First-principles data

Ba2MgP2 [Cmc21], at 300 K; r²SCAN+rVV10; κL 2.8 W/m·K; κL (isotopically pure) 2.8 W/m·K; lattice thermal conductivity of a polycrystal with 100 nm grains 1.9 W/m·K; phononic thermal diffusivity 2.1 mm²/s; isochoric heat capacity Cv 1.29 MJ/(m³ K); heat-capacity-weighted relative anharmonic linewidth (% of phonon frequency) 1.7
In(SeO3)Cl [Pbca], at 600 K; r²SCAN+rVV10; κph ∥ a 2.8 W/m·K
Ca3Al2N4 [Pnna], at 600 K; r2SCAN; κL 2.7 W/m·K; κL (isotopically pure) 2.7 W/m·K; lattice thermal conductivity of a polycrystal with 100 nm grains 2.5 W/m·K; phononic thermal diffusivity 0.97 mm²/s; isochoric heat capacity Cv 2.77 MJ/(m³ K); heat-capacity-weighted relative anharmonic linewidth (% of phonon frequency) 4.2
PdSe [P42/m], at 600 K; r2SCAN; κph ∥ a 4.7 W/m·K; LTC along the b-axis 4.7 W/m·K; lattice thermal conductivity along the c axis 3.4 W/m·K
MgHgTe2 [I-42d], at 300 K; r²SCAN+rVV10; κph ∥ a 0.67 W/m·K; LTC along the b-axis 0.67 W/m·K; lattice thermal conductivity along the c axis 0.71 W/m·K
o-SiP2 [Pnma], at 300 K; r²SCAN+rVV10; κph ∥ a 16 W/m·K; LTC along the b-axis 99 W/m·K; lattice thermal conductivity along the c axis 3.5 W/m·K
La2Hf2O5Te2 [I4/mmm], at 600 K; r²SCAN+rVV10; κL 3.5 W/m·K; κL (isotopically pure) 3.5 W/m·K; lattice thermal conductivity of a polycrystal with 100 nm grains 2.7 W/m·K; phononic thermal diffusivity 1.8 mm²/s; isochoric heat capacity Cv 1.95 MJ/(m³ K); heat-capacity-weighted relative anharmonic linewidth (% of phonon frequency) 4.9
Ag2Ga2SeS3 [C2], at 300 K; r2SCAN; κph ∥ a 0.78 W/m·K; LTC along the b-axis 0.79 W/m·K; lattice thermal conductivity along the c axis 0.85 W/m·K